First-principles data

Q: What does DFT (PBE) give for the Mn-Fe-Co-Ni compound MnFeCoNi5 (space group No. 47) (remark: doubtful: it includes the strain energy of another functional's geometry)?
A: The enthalpy of formation is -0.1 eV per atom.

Task: estimate the DFT (PBEsol) result for calcium lanthanum tantalum oxide (Ca2LaTaO6) (space group No. 25).
Answer: enthalpy of formation -3.0 eV per atom

Q: What does DFT (r2SCAN) give for In6Al2N7P (space group No. 8) (remark: doubtful: it includes the strain energy of another functional's geometry)?
A: The enthalpy of formation is -0.3 eV per atom.

Task: estimate the SevenNet-0+D3(BJ) (machine-learned potential) result for calcium strontium zirconium oxide (CaSrZr2O6) (space group No. 65).
Answer: enthalpy of formation -3.3 eV per atom

Q: What does DFT (PBE) give for Pd5B (space group I4/mmm)?
A: The enthalpy of formation is -0.1 eV per atom.

Task: estimate the DFT (LDA) result for PtCo3Si4 (space group R3) (remark: doubtful: it includes the strain energy of another functional's geometry).
Answer: enthalpy of formation -0.6 eV per atom

Q: What does PBE+SOC give for Na2H2SbCl (space group Pm) (remark: doubtful: it includes the strain energy of another functional's geometry)?
A: The enthalpy of formation is -0.6 eV per atom.

Q: What does DFT (PBEsol) give for SnGe3Te4 (space group Cm)?
A: The enthalpy of formation is -0.1 eV per atom.